crystal & space group & system & functional & remark & formation energy [eV] \\
\hline
TaHf$_3$Se$_8$ & P$\bar{3}$m1, No. 164 & neutral missing hafnium atom (v$_{\mathrm{Hf}}$) (site 2 of 2), 36-atom cell, μ$_i$ = μ$_i$(pure element) & PET-OMAD-S (machine-learned potential) & doubtful: it includes the strain energy of another functional's geometry & 7.17 \\